Simulation summary

With r²SCAN+D3(BJ)-ATM, we obtain for titanium(III) nitride (+2% axial strain along [001] at fixed cross-section) a total DOS at the Fermi energy of 0.419 states/eV per atom, a mean magnitude of the group velocity on the Fermi surface of 7.215 10⁵ m/s, a strain energy Es of 7.283 meV/atom and a longitudinal stress in uniaxial tension (+) or compression (−) of 11.59 GPa. Calculations on La₂ScAlO₆ [P4/mmm, no. 123] (under 4 GPa) with r2SCAN meta-GGA yield a volume per atom of 11.9 Å³ per atom. With r2SCAN meta-GGA, we obtain for W₃Ag [P2/m, no. 10] a volume per atom of 16.1 Å³ per atom. With MACE-MPA-0 (machine-learned potential), we obtain for AuCuSnBi [P2/m, no. 10] (+0.8% [010] uniaxial strain) a strain energy Es of 0.195 meV/atom and a longitudinal stress in uniaxial tension (+) or compression (−) of 0.343 GPa.